Simulation summary

formula & space group & system & functional & remark & highest phonon wavenumber at q = 0 (without LO–TO splitting) [cm^-1] \\
\hline
orthorhombic ordered Sn$_{0.1}$Ge$_{0.3}$Si$_{0.6}$ & Imm2 & biaxially strained by +1.5% in the (100) plane & BEEF-vdW & without LO-TO splitting & 457 \\
orthorhombic O$_{5}$Ta$_{2}$ & Pmmn & at 10 GPa & GGA-PBEsol & without LO-TO splitting & 1066 \\
Cu2HgGeSe2Te2 & Fmm2 & - & GGA-PBEsol & without LO-TO splitting & 238 \\
tetragonal Sc$_{4}$Se$_{3}$Si & I4/mmm & +2% [100] uniaxial strain & r²SCAN & without LO-TO splitting & 369 \\